crystal, space group, case, theory, remark, result
NaNbWO6, P-421m, -, PBEsol, -, atomic volume 12.4 A^3/atom
NiPdTi₂, #6, -, r2SCAN, -, DOS near EF (about ±0.2 eV) 0.980 states/eV per atom; mean Fermi speed 2.737 10⁵ m/s
Co₄Pd, #166, spin polarisation off, PBEsol, doubtful, ΔE vs. the FM-initialized calculation 222.3 meV per Co atom
EuNiSnGe₂, #107, with the lattice vectors of CaNiSnGe₂, PBEsol+SOC, -, DOS near EF (about ±0.2 eV) 0.751 states/eV per atom; largest atomic spin magnetic moment 6.482 μB; maximum absolute local orbital moment 0.316 μB
V3Cr3Ge2, R32, -, PBEsol, -, crystallographic density Dx 7.711 g/cm3; mean nearest-neighbor separation 2.370 Å; unit-cell edge length a 6.512 Å; lattice constant c 7.987 Å; average distance from the V site to its 14 nearest neighbors 2.678 Å
C₈H₁₉AlCl₂N₂, #4, -, rVV10, doubtful, directionally averaged hole effective mass (harmonic mean) 5.699 m0
Ca₃Zn₃Hg, #44, -, HISS, -, DOS near EF (about ±0.2 eV) 0.558 states/eV per atom
MgHg₃Se₂Te₂, #156, -, PET-OMat-S (machine-learned potential), -, bulk modulus 37 GPa
Cr7Te8, C2/m, -, r2SCAN, -, magnetization M 1.72 Bohr magnetons per atom
MgVCo₄Ga₂, #123, -, PBEsol, -, crystallographic density Dx 8.003 g/cm3; mean nearest-neighbor separation 2.453 Å; unit-cell edge length a 4.029 Å; lattice constant c 5.758 Å; average distance from the Co site to its 14 nearest neighbors 2.641 Å
Mg₄Pd₃Cu, #47, -, optPBE-vdW, doubtful: it includes the strain energy of another functional's geometry, ΔE relative to the I4/mmm configuration -0.479 meV atom⁻¹
NiGeO₂, #1, under 6 GPa pressure, LDA, doubtful: so small a gap may close between the k-points, calculated E_gap 0.02 eV
C14H8Se2, Pbca, at 4 GPa, r2SCAN+D3(BJ), -, directionally averaged hole effective mass (harmonic mean) 0.975 m0
Ca₂Si₃O₈, #12, -, SevenNet-l3i5 (machine-learned potential), -, G_Hill 54.80 GPa; aggregate Young's modulus Y (VRH) 145.7 GPa; Poisson's ratio νH in the Hill approximation 0.330; polycrystalline P-wave velocity 7.857 km/s; shear sound speed (polycrystalline) 3.959 km/s; ΘD (elastic) 600.1 K
Co₃PtPdNi₇, #47, -, EAM (force field), -, lowest optical phonon frequency at Γ (imaginary shown as negative) 83.88 cm-1
hexagonal La2O3, P-3m1, -, TASK, doubtful, directionally averaged hole effective mass (harmonic mean) 1.921 m0